{"compound": "MnAu2Ga", "space_group": "Fm-3m", "system": "(110) facet, 8.9 Å thick layer", "method": "WC", "WF [eV]": 4.73}
{"compound": "V5Ge", "space_group": "Cmmm", "system": "(100) facet, 6.2 Å thick layer", "method": "SG4", "DOS within ~0.2 eV of EF [states/eV per atom]": 1.299}
{"compound": "MgIn2Ga2", "space_group": "P4/mbm", "method": "DFT (PBEsol)", "DOS within ~0.2 eV of EF [states/eV per atom]": 0.499}
{"compound": "Hf6CuZn5", "space_group": "Immm", "system": "(001) surface, 6.9 Å film", "method": "DFT (r2SCAN)", "surface energy per unit area [J/m²]": 1.89}
{"compound": "Sb6SeTe8", "space_group": "C2/m", "system": "2D slab, 2-layer", "method": "r²SCAN+D3(BJ)", "effective mass of electrons [mₑ]": 0.11}
{"compound": "Y3CuO6", "space_group": "P-1", "system": "(110) facet, 11.5 Å thick layer", "method": "DFT (r2SCAN)", "electron affinity (EA) [eV]": 4.82}
{"compound": "TiMo2NbS8", "space_group": "Imm2", "system": "neutral molybdenum vacancy defect (Vac_Mo), cell size N_atoms = 24", "method": "GAM", "largest local spin magnetic moment μ_spin [μ_B]": 0.433}
{"compound": "HfNb2WC3", "space_group": "R3m", "method": "DFT (PBEsol)", "DOS within ~0.4 eV of EF [states/eV per atom]": 0.365}